rev-vdW-DF2 gives WF6(g) + 3/2 N2H4(g) → W(s) + 3/2 N2(g) + 6 HF(g) (remark: this method missed its lab check, putting depositions too far uphill) a reaction energy from total electronic energies of 2.44 eV, a ΔG_rxn (200 °C, each gas at 1 bar) of -1.27 eV, a ΔG_rxn (300 °C, each gas at 1 bar) of -1.97 eV and a ΔG_rxn (400 °C, each gas at 1 bar) of -2.67 eV.